DFT results

| Formula | Space group | System | Method | Remark | Result |
|---|---|---|---|---|---|
| zinc-blende GaSb | F-43m | vacancy of Sb, charge -1, atom: Sb with 4 Ga at 2.64 to 2.70 Å, 4.3 Å from the defect | r2SCAN | metastable, as the same atoms form a lower defect | net Bader charge on Sb in the ground state -0.33 e; Bader charge difference Δq of Sb (defective minus pristine crystal) -0.02 e |
| Mo2C | Pbcn | Sb migration by the vacancy mechanism, on Mo's site, paired with a vacancy of Mo, axes a < c < b | r2SCAN | - | Bader charge on Sb at the saddle point 0.46 e; magnetic moment of Sb at the transition state 0 μB; defect relaxation volume in the saddle-point configuration 3.0 Å^3; d_min(Sb-C) at the TS 2.24 Å; d_min(Sb-Mo) at the TS 2.59 Å |